| compound | space group | theory | remark | mixing enthalpy with respect to Amm2 LaYGaGe and Amm2 LaYInGe [meV/atom] |
|---|---|---|---|---|
| monoclinic La₃Y₃In₂GaGe₃ | C2, monoclinic | SCAN+rVV10 | doubtful: it includes the strain energy of another functional's geometry | 4.812 |